DFT-r2SCAN run on SrMgO₂ (space group P4/nmm, tetragonal), using the BaMgO₂ cell parameters finished: static k value = 43
DFT-r2SCAN run on HgAlTeI (space group P3m1, trigonal) finished: lowest optical-branch frequency at the BZ center (negative for an imaginary mode) = 18.25 cm⁻¹